## rhombohedral Ga2Mo2Ti3C4 (R-3m, #166), interstitial He atom
DFT-r2SCAN results
He-induced change in net cell magnetic moment (one atom added): 0.00 Bohr magnetons

## orthorhombic Os2LaC2 (Fddd, #70)
DFT-r2SCAN results
E_form: -0.03 eV per atom

## Tl2Zn3S4 (P-4m2)
DFT-r2SCAN results
magnetic moment: 0.00 μB per atom

## rhombohedral LiB (R-3m, #166)
r2SCAN+rVV10 results
barrier height for layer gliding: 0.82 meV/Å²
sliding barrier ΔE_slide (larger value if there are two inequivalent gaps): 0.82 meV/Å²

## ⅔ OCH3 + ⅓ F on Si(111) at +1% strain
DFT-PBEsol results
remark: counted from the hydrogen-terminated face
induced surface stress: -0.473 N/m

## InSe, doped with 10^17.45 cm⁻³ Cd, grown at 650 °C with anion share 1
Our DFT code (r2SCAN) results
log10 of the hole concentration in cm⁻³: 17.33
acceptor level measured from the valence-band edge: 0.0587 eV
log10 dopant solubility [cm^-3]: 17.59
supersaturation Δμ: -0.0287 eV

## tetragonal Sn3NiBa (I4mm, #107), (100) slab, NM calculation
r2SCAN+rVV10 results
WF: 3.68 eV

## rhombohedral YSbO3 (R-3, #148)
HSE06+D3 results
calculated minimum direct energy gap: 4.73 eV
ρ: 5.01 g/cc
formation energy with respect to competing phases: 185 meV per atom

## Si:Ga ([Ga] = 2×10¹³ cm⁻³, strain ε = −0.6%)
VASP (PBEsol) results
remark: the next with an even envelope
next-level splitting: 15.4 meV

## zinc-doped GaAs with a dopant concentration of 10^17 cm⁻³, grown at 800 °C and anion share 0
Our DFT code (r2SCAN) results
log10 of the hole concentration in cm⁻³: 17.44
acceptor level measured from the valence-band edge: 0.0222 eV
log10 dopant solubility [cm^-3]: 19.81
supersaturation Δμ: -0.970 eV

## Re5Al4Si6 (I4)
DFT-r2SCAN results
mean atomic volume: 13.3 Å3/atom

## hexagonal AuNi2Mg3La3 (P-62m, #189), (11-21) slab, NM calculation
DFT-r2SCAN results
surface energy σ: 0.91 J m-2